formula  space group  system  functional  result
Ca₃Ni₈ScO₁₆  No. 6  (101)-oriented surface  r2SCAN meta-GGA  specific surface energy 1.5 J m⁻²
InAlTe2I2  Pc  -  r2SCAN+rVV10  calculated density 4.82 g/cm³; energy relative to competing phases 12 meV atom⁻¹; cohesive energy per atom 2.96 eV/atom
YScSi₂O₄N₂  No. 15  -  HSE06 hybrid DFT  computed smallest valence-to-conduction band separation at the same k-point 5.09 eV; computed band gap in the presence of spin-orbit coupling 4.85 eV
Ga₂Al₃Sb₃Te₃  No. 1  -  HSE06 hybrid DFT  computed smallest valence-to-conduction band separation at the same k-point 1.47 eV
ScHf₃Zr₂CuTe₂  No. 62  -  r2SCAN+rVV10  compression modulus 114 GPa
Mg₃NbNi₈Ga₄  No. 221  -  a learned potential, Reuss's bound at 300 K, on a structure that the potential relaxed and DFT didn't  MLFF Reuss bound on the bulk modulus at T = 300 K 129.3 GPa
Sc2AlSi2  P4/mbm  (210) surface  DFT (PBEsol)  specific surface energy 1.6 J m⁻²
Ni₂RhIr₂  No. 12  -  r2SCAN+rVV10  average volume per atom 13 Å^3/atom
ZnSi5As2  P-4m2  (001) surface  r2SCAN meta-GGA  specific surface energy 0.7 J m⁻²
Th3P4-type Th₃As₄  -  temperature: 600, bands: hse06, carriers: holes, doping: 19  strained cells' stresses (r2SCAN)  longitudinal modulus M passed to AMSET 175 GPa
BeCl2  P42/nmc  temperature: 300  Boltzmann equation in PET-MAD, on a structure that the potential relaxed and DFT didn't  average lattice thermal conductivity at 300 K from the Boltzmann transport equation with a machine-learned potential 19.12 W/mK; largest eigenvalue of the κ_l tensor at 300 K (MLIP + BTE) 28.42 W/mK; LTC in the most thermally resistive direction at 300 K from the phonon Boltzmann equation with MLIP force constants 0.51 W/mK; κ_L anisotropy (max/min) at 300 K from the phonon BTE with an ML potential 55.88; directionally averaged lattice thermal conductivity κ_L of the isotopically pure crystal at 300 K from the phonon BTE with an ML potential 20.23 W/mK; mean relative phonon linewidth at 300 K (BTE, machine-learning potential) 1.10 %
magnesium selenate  No. 63  -  HSE06 hybrid DFT  average volume per atom 12 Å^3/atom